crystal	symmetry	theory	result
BaAcPd2P2	P-3m1	r2SCAN	mean interband ε2 from 800 to 2500 nm 9.9
Ti2FeIr2AuAl2	P-4m2	r2SCAN	formation energy -0.7 eV per atom
C15H9BF2O3	P-1	r2SCAN + spin-orbit coupling	r2SCAN gap with the coupling 1.99 eV
RbKHgSe	F-43m	r2SCAN+rVV10	formation energy -0.9 eV per atom
Au6GaAl	I4/mmm	r2SCAN	interband ε2 (3 eV) 10; interband ε2 (5 eV) 4.8
KNaPtP2	Cmcm	r2SCAN	cohesive energy with spin-orbit coupling 3.41 eV/atom
Nb4C2SbP	P-6m2	r2SCAN	wavelength (dip in reflectance) 610 nm; reflectance (dip in reflectance) 54 %
PtAl4Ge	P4/mmm	r2SCAN	unscreened plasma energy of free electrons 4.02 eV; least unscreened plasma energy over polarisations 3.96 eV; lowest plasmon 16.87 eV; sunlight absorbed by an opaque piece 49 %; daylight through a 10 nm film 23 %; width of hyperbolic range 0.00 eV
FrHCl2	Immm	r2SCAN+rVV10 shifted to the HSE06 gap	refractive index at 589 nm (along a) 1.53; refractive index at 589 nm (along b) 1.54; refractive index at 589 nm (along c) 1.70
BaSr2VF8	P2/m	r2SCAN+U	shear modulus 29.7 GPa; Young's modulus 78.1 GPa; Poisson ratio 0.31; density 4.48 g/cm³; hydrostatic bulk modulus 69.5 GPa; universal anisotropy index 0.12
NbZnGa2	P4/mmm	r2SCAN	wavelength (dip in reflectance) 490 nm; reflectance (dip in reflectance) 42 %
MnZn3	P63/mmc	r2SCAN	interband ε2 (3 eV) 14; interband ε2 (5 eV) 11
Ca3Rh2Ge4	C2/m	r2SCAN	absorption of a small sphere in water (400 to 700 nm) 18 μm²/μm³; absorption of a small sphere in water (700 to 1350 nm) 6.7 μm²/μm³
RbPuSiSe4	P-1	r2SCAN+rVV10	site moments (Pu) 4.86 μB
IrAl6Ge2	P-62m	r2SCAN	mean Bader basin volume (Ir) 38.0 Å³; mean Bader basin volume (Al) 8.8 Å³; mean Bader basin volume (Ge) 28.8 Å³
La6IrPt2Br3	C2/m	r2SCAN+rVV10	interband ε2 (0.5 eV) 23; interband ε2 (0.75 eV) 27; interband ε2 (1 eV) 14; interband ε2 (1.25 eV) 9.7; interband ε2 (1.5 eV) 12; interband ε2 (2 eV) 6.0